DFT results

hydroxylated wurtzite ZnO(0001) (5.6 bridging OH/nm²), surface Zn atom (bonded to 3 O, and to N of the adsorbate; 1.2 Å below the adsorbate-free surface's top heavy atom; one of 2 alike) beside intact adsorbed SiMe2(NMe2)2, coverage 0.92 per nm²; HSE06 ΔSCF on r2SCAN+rVV10 geometries (remark: its lab check passed, but had no case like this; the slab has an unscreened polarization field; the slab's own field lowers the top's lines by roughly 0.2 eV against the substrate's; a bond of the surface opens); core-level Zn 2p3/2 binding-energy shift (relative to the substrate's own line) 0.24 eV